Computed values

| Crystal | Space group | Case | Functional | Remark | Result | experimental value |
|---|---|---|---|---|---|---|
| MoWSe$_{6}$ | P4mm, #99 | - | DFT (PBEsol) | doubtful | near-Fermi-level density of states (DOS, window half-width ≈ 0.2 eV) 0.322 states/eV per atom | - |
| RhCu | P-6m2 | -2% biaxial strain in the (0001) plane | SCAN | doubtful: the run may have ended in a false, metastable or unconverged electronic or spin state | near-Fermi-level density of states (DOS, window half-width ≈ 0.2 eV) 1.243 states/eV per atom; average Fermi velocity 2.944 10⁵ m/s; largest atomic spin magnetic moment 0.000 μB; strain energy 25.48 meV atom⁻¹ | - |
| Ti$_{3}$Cr$_{3}$S | Cm, #8 | +2.4% biaxial strain in the (010) plane | vdW-DF-cx | - | near-Fermi-level density of states (DOS, window half-width ≈ 0.2 eV) 0.741 states/eV per atom | - |
| B2 ScCu | Pm$\bar{3}$m, #221 | - | DFT (PBE) | - | near-Fermi-level density of states (DOS, window half-width ≈ 0.2 eV) 0.703 states/eV per atom; Hill-averaged shear modulus G$_{H}$ 40.18 GPa; aggregate Young's modulus Y (VRH) 104.7 GPa; c$_{11}$ 129.0 GPa; c$_{12}$ 68.17 GPa; c$_{44}$ 48.42 GPa | - |
| VNb3N4 | R-3m | at 15 GPa | DFT (PBE) | - | near-Fermi-level density of states (DOS, window half-width ≈ 0.2 eV) 0.549 states/eV per atom | - |
| MoNi | R-3m | - | DFT (PBE) | - | near-Fermi-level density of states (DOS, window half-width ≈ 0.2 eV) 1.215 states/eV per atom; average Fermi velocity 4.190 10⁵ m/s | - |
| NbSi$_{4}$C$_{5}$ | Imm2, #44 | - | DFT (PBEsol) | - | near-Fermi-level density of states (DOS, window half-width ≈ 0.2 eV) 0.214 states/eV per atom | - |
| BaPbNb2O6 | P4/mmm | - | optB88-vdW | - | near-Fermi-level density of states (DOS, window half-width ≈ 0.2 eV) 0.301 states/eV per atom | - |
| In (indium metal) | I$\bar{4}$3d, #220 | - | DFT-LDA | - | near-Fermi-level density of states (DOS, window half-width ≈ 0.2 eV) 0.469 states/eV per atom | - |
| GeTeSe$_{4}$ | Cmmm, #65 | at 3 GPa | DFT (PBEsol) | doubtful: the cell's symmetry or starting geometry may have kept it from a lower structure | near-Fermi-level density of states (DOS, window half-width ≈ 0.2 eV) 0.518 states/eV per atom | - |
| L10 NiZn | - | +0.5% uniaxial strain along [110] | DFT (PBEsol) | - | near-Fermi-level density of states (DOS, window half-width ≈ 0.2 eV) 0.316 states/eV per atom | - |
| MoVN$_{2}$ | P$\bar{6}$m2, #187 | - | AM05 | - | near-Fermi-level density of states (DOS, window half-width ≈ 0.2 eV) 0.385 states/eV per atom; average Fermi velocity 3.801 10⁵ m/s | - |
| ScAgC2 | P4/nmm | at 4 GPa | DFT-LDA | - | near-Fermi-level density of states (DOS, window half-width ≈ 0.2 eV) 0.202 states/eV per atom | - |
| AuCuO$_{4}$ | Amm2, #38 | at 1 GPa | vdW-DF-C09 | - | near-Fermi-level density of states (DOS, window half-width ≈ 0.2 eV) 0.586 states/eV per atom | - |
| Al$_{4}$PBi$_{2}$Sb | P3m1, #156 | - | r2SCAN meta-GGA | - | near-Fermi-level density of states (DOS, window half-width ≈ 0.2 eV) 0.025 states/eV per atom; Hill-averaged shear modulus G$_{H}$ 29.66 GPa; aggregate Young's modulus Y (VRH) 75.26 GPa; c$_{11}$ 96.05 GPa; c$_{12}$ 36.76 GPa; c$_{13}$ 26.05 GPa | - |
| TiPtTe$_{4}$ | P2/m, #10 | - | r2SCAN meta-GGA | - | near-Fermi-level density of states (DOS, window half-width ≈ 0.2 eV) 0.449 states/eV per atom; spin polarization near E$_{F}$ 39.50 %; largest atomic spin magnetic moment 0.249 μB | - |
| PbCr$_{2}$GeO$_{6}$ | P4mm, #99 | - | DFT (PBE) | - | near-Fermi-level density of states (DOS, window half-width ≈ 0.2 eV) 0.386 states/eV per atom; spin polarization near E$_{F}$ 100 %; largest atomic spin magnetic moment 2.387 μB | - |
| Mn3PtNi2Sb3 | P3m1 | - | r2SCAN meta-GGA | - | near-Fermi-level density of states (DOS, window half-width ≈ 0.2 eV) 0.271 states/eV per atom; spin polarization near E$_{F}$ 55.72 %; largest atomic spin magnetic moment 3.894 μB | - |
| VSe$_{2}$ (vanadium(IV) selenide) | P$\bar{3}$m1, #164 | on the lattice of SnSe2 | DFT-LDA | - | near-Fermi-level density of states (DOS, window half-width ≈ 0.2 eV) 1.180 states/eV per atom; spin polarization near E$_{F}$ 83.69 %; largest atomic spin magnetic moment 1.290 μB | - |
| ZrSnSe$_{3}$Te | - | isolated sheet | DFT (PBEsol) | - | near-Fermi-level density of states (DOS, window half-width ≈ 0.2 eV) 0.175 states/eV per atom | - |
| Sn$_{2}$SbBr | Amm2, #38 | at 1.5 GPa | DFT-LDA | - | near-Fermi-level density of states (DOS, window half-width ≈ 0.2 eV) 0.318 states/eV per atom; average Fermi velocity 5.989 10⁵ m/s | - |
| InBiS$_{2}$ | P$\bar{6}$m2, #187 | - | rVV10 | - | near-Fermi-level density of states (DOS, window half-width ≈ 0.2 eV) 0.220 states/eV per atom; average Fermi velocity 3.842 10⁵ m/s | - |
| TiSnTaS$_{6}$ | - | isolated sheet | r2SCAN meta-GGA | - | near-Fermi-level density of states (DOS, window half-width ≈ 0.2 eV) 0.196 states/eV per atom | - |
| N$_{2}$OCl | R$\bar{3}$m, #166 | - | rev-vdW-DF2 | - | near-Fermi-level density of states (DOS, window half-width ≈ 0.2 eV) 0.597 states/eV per atom | - |
| tetrataenite (NiFe) | - | +1% biaxial strain in the (001) plane | r2SCAN meta-GGA | - | near-Fermi-level density of states (DOS, window half-width ≈ 0.2 eV) 0.621 states/eV per atom; average Fermi velocity 5.121 10⁵ m/s; spin polarization near E$_{F}$ -57.81 %; largest atomic spin magnetic moment 2.927 μB; strain energy 1.526 meV atom⁻¹; mean in-plane stress σ$_{∥}$ (positive = tensile) 2.627 GPa | unstrained Fe0.5Ni0.5 (alloy, Fm-3m): ordered moment = 2.54 μB (single crystal, for Fe, 300 K, disordered, neutron scattering) |
| Mn2ZnS3 | Immm | +4.5% uniaxial strain along [001] | DFT-LDA | not the ground state | near-Fermi-level density of states (DOS, window half-width ≈ 0.2 eV) 0.592 states/eV per atom; spin polarization near E$_{F}$ -22.78 %; largest atomic spin magnetic moment 3.717 μB | - |
| CoPt$_{2}$Ni | Cm, #8 | - | r2SCAN+rVV10 | - | near-Fermi-level density of states (DOS, window half-width ≈ 0.2 eV) 0.906 states/eV per atom; average Fermi velocity 3.353 10⁵ m/s; spin polarization near E$_{F}$ -67.24 %; largest atomic spin magnetic moment 2.085 μB | - |
| AuBiS2 | P3m1 | - | DFT (PBE) | - | near-Fermi-level density of states (DOS, window half-width ≈ 0.2 eV) 0.249 states/eV per atom; average Fermi velocity 4.180 10⁵ m/s | - |
| PbWS$_{2}$Se$_{2}$ | P2/m, #10 | - | r2SCAN+rVV10 | doubtful | near-Fermi-level density of states (DOS, window half-width ≈ 0.2 eV) 0.281 states/eV per atom | - |
| B2 CoGa | Pm$\bar{3}$m, #221 | - | r2SCAN meta-GGA | - | near-Fermi-level density of states (DOS, window half-width ≈ 0.2 eV) 0.525 states/eV per atom; average Fermi velocity 2.638 10⁵ m/s | - |
| In$_{2}$PCl | R$\bar{3}$m, #166 | - | DFT (PBEsol) | - | near-Fermi-level density of states (DOS, window half-width ≈ 0.2 eV) 0.382 states/eV per atom; average Fermi velocity 5.744 10⁵ m/s | - |
| Fe$_{2}$PdNi | P4/mmm, #123 | +3% biaxial strain in the (001) plane | DFT (PBEsol) | - | near-Fermi-level density of states (DOS, window half-width ≈ 0.2 eV) 0.703 states/eV per atom; average Fermi velocity 4.310 10⁵ m/s; spin polarization near E$_{F}$ -56.53 %; largest atomic spin magnetic moment 2.790 μB; mean in-plane stress σ$_{∥}$ (positive = tensile) 7.691 GPa | - |